Computed values

[r2SCAN+rVV10] Mn2TiS6 (P-3m1), (0001) surface, ending in S over Mn, S and S, from the bulk band edges: E_vac − E_VBM = 5.95 eV
[DFT (r2SCAN)] In2 O6 Sr3 (#139), (101) facet, top layer InO, then O, from the bulk band edges: E_vac − E_VBM = 4.48 eV
[hybrid DFT (HSE06)] Nb1 O4 V1 (#109), (110) facet, top layer 2 O, then NbV, from the bulk band edges: E_vac − E_VBM = 7.26 eV
[r2SCAN+U] cebaite-(Ce) (Ba3Ce2(CO3)5F2), (001) facet, top layer F, then Ba, from the bulk band edges: E_vac − E_VBM = 3.33 eV
[DFT (r2SCAN)] Ba1 Cl1 N3 (#11), (011) facet, top layer 3 N, then Cl, from the bulk band edges: E_vac − E_VBM = 6.74 eV
[hybrid DFT (HSE06)] Ge1 Li2 O3 (#36), (010) facet, top layer O, then 2 Li, from the bulk band edges: E_vac − E_VBM = 7.88 eV
[hybrid DFT (HSE06)] K3 N1 O3 (#108), (310) facet, top layer O, then a half layer of N, O, K, K and K2O2, from the bulk band edges: E_vac − E_VBM = 3.15 eV
[hybrid DFT (HSE06)] CuCrSe2 (R3m), (11-20) surface, ending in CuCrSe2 over CuCrSe2, from the bulk band edges: E_vac − E_VBM = 5.44 eV
[hybrid DFT (HSE06)] ordered BaHf0.25Ti0.75O3 (#107), (110) facet, top layer a half layer of O, then Ba2Ti2O2, from the bulk band edges: E_vac − E_VBM = 6.68 eV
[DFT (r2SCAN)] Na1 O5 P1 Te1 (#2), (001) facet, top layer O, then Na, from the bulk band edges: E_vac − E_VBM = 7.10 eV
[r2SCAN+rVV10] Ba2 Se2 Si1 Te2 (#11), (10-1) facet, top layer Ba, then Te, from the bulk band edges: E_vac − E_VBM = 4.25 eV
[hybrid DFT (HSE06)] Co1 Mg1 O12 P4 (#15), (001) facet, top layer 2 O, then O, from the bulk band edges: E_vac − E_VBM = 9.28 eV
[hybrid DFT (HSE06)] Ca2 N3 Nb1 (#15), (20-1) facet, top layer N, then Ca2NbN, from the bulk band edges: E_vac − E_VBM = 3.88 eV
[hybrid DFT (HSE06)] FeSi-type RuSi, (100) facet, top layer Ru, then Si, from the bulk band edges: E_vac − E_VBM = 4.70 eV
[r2SCAN+rVV10] CH5B9Br5Cs (#129), (100) facet, top layer H, then 2 Br and B, from the bulk band edges: E_vac − E_VBM = 6.85 eV
[r2SCAN+rVV10] CuAu-type In0.5Ga0.5As, (001) facet, top layer a half layer of Ga, then As, from the bulk band edges: E_vac − E_VBM = 4.88 eV
[DFT (r2SCAN)] Ba2 Br1 H3 (#164), (10-11) facet, top layer a half layer of H, then H and Ba, from the bulk band edges: E_vac − E_VBM = 4.10 eV
[r2SCAN+rVV10] As1 Hg1 S3 Tl1 (#64), (111) facet, top layer S, then TlS, from the bulk band edges: E_vac − E_VBM = 5.53 eV
[hybrid DFT (HSE06)] Au2 F19 Sb3 Xe2 (#2), (01-1) facet, top layer a half layer of F, then F, a half layer of F and Sb, from the bulk band edges: E_vac − E_VBM = 9.08 eV
[r2SCAN+U] Cs2Cr(SO4)2·6H2O (P21/c), (10-2) surface, ending in 2 H over O, from the bulk band edges: E_vac − E_VBM = 3.28 eV
[hybrid DFT (HSE06)] Ba1 F6 Mo1 (#2), (10-1) facet, top layer F, then F, F and BaMo, from the bulk band edges: E_vac − E_VBM = 7.10 eV
[r2SCAN+U] rhodochrosite (MnCO3) (R-3c), (10-11) surface, ending in half a plane of MnO2 over CO, from the bulk band edges: E_vac − E_VBM = 6.02 eV
[DFT (r2SCAN)] ordered Sr0.5Ca0.5CuAs (#164), (0001) facet, top layer a half layer of Ca, then CuAs, from the bulk band edges (remark: The ionisation energy lies outside the usual range, so it may be wrong): E_vac − E_VBM = 1.39 eV
[hybrid DFT (HSE06)] MgCd4S5 (R3m), (01-120) surface, ending in MgCd4S5 over MgCd4S5, from the bulk band edges: E_vac − E_VBM = 6.59 eV
[DFT (r2SCAN)] O7 Si2 Y2 (#62), (210) facet, top layer O, then O and O, from the bulk band edges: E_vac − E_VBM = 8.04 eV
[hybrid DFT (HSE06)] inverse perovskite Sr3GeO (#62), (110) facet, top layer a half layer of Sr4Ge2, then Sr, from the bulk band edges: E_vac − E_VBM = 2.35 eV
[DFT (r2SCAN)] Ag1 Ir1 O6 Sr2 (#2), (100) facet, top layer O, then O and O, from the bulk band edges: E_vac − E_VBM = 5.43 eV
[DFT (r2SCAN)] BaTa2O3(PO4)2 (R-3m), (0001) surface, ending in half a plane of Ba over O, from the bulk band edges: E_vac − E_VBM = 5.23 eV
[r2SCAN+rVV10] ordered W0.25Mo0.75S2 (#187), (0001) facet, top layer S, then Mo, S, S and W, from the bulk band edges: E_vac − E_VBM = 5.42 eV
[r2SCAN+rVV10] Al4 Cd1 S1 Sb4 (#160), (01-120) facet, top layer Al4Sb4, then CdS, from the bulk band edges: E_vac − E_VBM = 4.93 eV
[hybrid DFT (HSE06)] O8 Sr3 Ta2 (#15), (110) facet, top layer SrO2, then O, from the bulk band edges: E_vac − E_VBM = 5.68 eV
[hybrid DFT (HSE06)] weberite-type La3TaO7 (#63), (001) facet, top layer 2 O, then LaTa, from the bulk band edges: E_vac − E_VBM = 6.73 eV